Formula & System & Theory & Remark & Result \\
\hline
bare monoclinic HfO2(001) & C atom (in C5H7O2; bonded to O and 2 C; one of 2 alike) of reacted acetylacetone (enol) (split into C5H7O2 (on Hf) and H (on O)), coverage 0.95 per nm² & r2SCAN on r2SCAN+rVV10 geometries & the surface is metastable, as it has a lower form; other products may be lower; less sure, as electrons probably drifted into a level that the hole pulls down & Bader charge of C with the core hole (hole charge included) -0.42 e; core-hole-induced increase in the adsorbate's Bader electron count (overestimates CT) 0.26 \\
Ir(111) with one fcc-bound O atom per four top-layer Ir atoms (2×2 periodicity) & C atom (bonded to H and 2 C, and to O of the surface) of intact adsorbed aniline, coverage 0.98 × 10¹⁴ cm⁻² & r2SCAN on r2SCAN+rVV10 geometries & a bond of the surface opens & Bader charge on C in the ground state 0.66 e; Bader charge of C with the core hole (hole charge included) -0.52 e; core-hole-induced increase in the adsorbate's Bader electron count (overestimates CT) 1.15 \\